DFT results

Crystal	Symmetry	Method	Result
Mg2GaSbO6	R3	HSE06	calculated min. direct gap 5.25 eV; calculated SOC-corrected band gap 5.06 eV
Ag2Al2Te3Se	C2	HSE06	calculated min. direct gap 2.04 eV
rhombohedral Cs2NaAl3F12	R-3m, #166	HSE06	calculated min. direct gap 9.48 eV
Cu4ZrSe4	P-43m	HSE06	calculated min. direct gap 2.54 eV; calculated SOC-corrected band gap 2.44 eV
NaAl(CO3)(OH)2	Imma	HSE06	calculated min. direct gap 7.26 eV
orthorhombic Cs2Pt3Se4	Fmmm, #69	HSE06	calculated min. direct gap 2.44 eV; ρ_calc 7.04 g/cm^3; decomposition energy ΔEd (compound minus competing phases) -50 meV atom⁻¹
monoclinic SiPN3	P2_1, #4	HSE06	calculated min. direct gap 5.88 eV
triclinic AgGa2Te3I	P1, #1	HSE06	calculated min. direct gap 2.07 eV